Simulation summary

Crystal; System; Theory; Remark; Surface stress component parallel to the 5.04 Å lattice vector (positive = tensile) [N/m]; Surface stress component perpendicular to the 5.04 Å axis (positive in tension) [N/m]; Magnitude of the surface shear stress along the 5.04 Å cell edge [N/m]
vacuum-separated HfO2 (112) slab containing 8 cation planes and constructed from the tetragonal structure (space group P42/nmc); indexing cell: 3.6 × 3.6 × 5.2 Å, adsorbate: O (as peroxide), coverage per face: 1 O per 36 Å² cell; r2SCAN+rVV10; not checked against measurements; -2.25; 6.68; 0.22
free-standing (001) slab of polar orthorhombic (Pca21) Hf0.5Zr0.5O2 with 12 cation layers; polar axis [001], Hf planes alternating with Zr planes, adsorbed F⁻ (positive face) and F on O sites (negative face), each at a coverage of 1 per 26 Å²; r2SCAN+rVV10; not checked against measurements; 2.15; -0.20; 2.16